Formula, Space group, Functional, Result
YAgO, P4/nmm, r²SCAN, Ag 4d contribution to N(EF) in states per eV per Ag atom 0.009; Y 4d contribution to N(EF) in states per eV per Y atom 0.079; O 2p contribution to N(EF) in states per eV per O atom 0.016
K3ScNp2O9, P-3m1, r2SCAN shifted to the HSE06 gap, ordinary refractive index at 589 nm 2.18; refractive index at 589 nm for light polarized along c 2.20
CaAg4Ga2, R-3m, r²SCAN, volume-normalized absorption cross section of a small nanosphere in water (400–700 nm) 36 μm²/μm³; volume-normalized absorption cross section of a small nanosphere in water (700–1350 nm) 2.4 μm²/μm³
PbHgPaBr6, P-31c, r2SCAN+rVV10 shifted to the HSE06 gap, refractive index extrapolated to infinite wavelength 1.91; electronic dielectric constant 3.65; index of refraction at 589 nm 1.97; birefringence Δn at long wavelengths 0.036; birefringence Δn at 589 nm 0.041; Abbe number Vd 20